Calculated properties

HISS predicts that model 3 of an O vacancy near the interface of SiO$_{2}$ on polar 4H-SiC faces (1.9 Å into the amorphous SiO2 from interface 1, the Si face, (0001), of 4H-SiC against SiO2, total charge 0, reaction: Si-Si + H2 → Si-H + H-Si) (remark: one path at one site in one model; not checked against measurements) has a ΔE$_{TS}$ vs. neutral site + H$_{2}$(g) of 2.02 eV and an energy of the reaction-path end point relative to the neutral site and H$_{2}$ at infinite separation of -0.92 eV.